At the PBE level, β-Si3N4 (initialized in the P63/m phase) (remark: doubtful: it includes the strain energy of another functional's geometry) shows a relative energy vs. the I-43d polymorph of -99.20 meV atom⁻¹.
According to LDA, β-Sn3N4 (remark: doubtful: it includes the strain energy of another functional's geometry) has a relative energy vs. the I-43d polymorph of -5.76 meV atom⁻¹.